Simulation summary

Task: estimate the r²SCAN result for LaBaSbO₅ in No. 2.
Answer: calculated direct gap Eg^dir 4.18 eV

Task: estimate the r2SCAN+rVV10 result for SmAlSF4 in P63/mmc.
Answer: average volume per atom 16.1 Å³ per atom

Q: What does r²SCAN give for Y₂Eu₂Se₅ in No. 12 (remark: the magnetic order is undecided)?
A: The highest magnetic moment on any atom is 6.82 μ_B, the magnetization is 0.61 T, the unsigned degree of spin polarisation at EF is 98 % and the energy of the lowest non-ferromagnetic order relative to the ferromagnetic state is 0.0 meV per magnetic atom.

Q: What does r2SCAN+U give for W₂Mn₂SrBa₇Li₂Te₂O₂₄ in No. 160?
A: The magnetic moment is 0.00 μB per atom.

Q: What does r²SCAN give for Sc₂SrSiO₆ in No. 5?
A: The calculated direct gap Eg^dir is 4.83 eV.

Q: What does r2SCAN+rVV10 give for CrVSbTe3 in Pmn21?
A: The E_f is -0.37 eV atom⁻¹.

Task: estimate the r2SCAN+U result for NiGe₂O₆ in No. 136.
Answer: magnetic moment 0.00 μB per atom

Q: What does r²SCAN give for SnInPrSrO₆ in No. 7?
A: The density is 6.81 g cm⁻³ and the energy relative to the most stable decomposition products is -3 meV atom⁻¹.